Calculations on Ba₃(AsO₄)₂ (R3̄m) with a photovoltaic cell's simulation (drift-diffusion, with HSE06's gap and AMSET on r2SCAN's bands) yield a cell efficiency in sunlight of 0 %.
With a photovoltaic cell's simulation (drift-diffusion, with HSE06's gap and AMSET on r2SCAN's bands), we obtain for SbAs₃Te₆ (Cm) (light: sun, lifetime: 1, gap: HSE06, bands: semilocal) a cell efficiency in sunlight of 0.529 %, an open-circuit voltage in sunlight of 0.03 V, a short-circuit current per watt in sunlight of 565 mA/W and a fill factor in sunlight of 29 %.
Calculations on SnP₂S₆ (R3) with a photovoltaic cell's simulation (drift-diffusion, with HSE06's gap and AMSET on r2SCAN's bands) yield a cell efficiency in sunlight of 8.21 %, a fill factor in sunlight of 84 %, a short-circuit current per watt in sunlight of 71 mA/W and an open-circuit voltage in sunlight of 1.37 V.
Calculations on ilmenite-type ZnTiO3 (R-3) with a photovoltaic cell's simulation (drift-diffusion, with HSE06's gap and AMSET on r2SCAN+U's bands) yield a cell efficiency in sunlight of 0 %.
With a photovoltaic cell's simulation (drift-diffusion, with HSE06's gap and AMSET on r2SCAN's bands), we obtain for GeAs₂S₆ (R3) a cell efficiency in sunlight of 9.9 %, a fill factor in sunlight of 76 %, a short-circuit current per watt in sunlight of 186 mA/W and an open-circuit voltage in sunlight of 0.70 V.